CaPbMo₂O₈ (P-3m1) | r²SCAN | shortest Mo–O bond length: 1.73 Å | shortest Ca–O bond length: 2.33 Å | shortest Pb–O bond length: 2.61 Å
SrZnPuO₅ (C2/c) | r2SCAN+U | magnetization M: 0.00 μB/atom